DFT results

Formula & Space group & Case & Theory & Result \\
\hline
CuPt-ordered InGaAs2 & R3m & - & r2SCAN meta-GGA & lattice parameter a 4.163 Å; cell length c 20.48 Å; crystal density 5.419 g/cm3; ⟨dNN⟩ 2.502 Å; minimum nearest-neighbour distance 2.447 Å \\
trigonal GeSn & No. 164 & antimony on the germanium site, sublattice concentration 1/18 & r2SCAN meta-GGA & lattice parameter a 4.351 Å; cell length c 7.204 Å; average bond length at the dopant site (4 nearest neighbors) 2.803 Å; atomic volume change ΔΩ/Ω0 1.811 % \\